Computed values

ScAl₇N₈ (No. 8), Ga substituting for Al, chemically ordered alloy, 2a site, 4 N neighbors, mean bond length 1.91 Å by DD-RSH-CAM (remark: this charge state isn't settled) -> closest gallium–nitrogen distance, charge state +1 1.93 angstrom, magnitude of the Ga displacement from its lattice site for defect charge +1 0.02 angstrom, closest gallium–nitrogen distance, charge state 0 1.93 angstrom, magnitude of the Ga displacement from its lattice site for defect charge 0 0.01 angstrom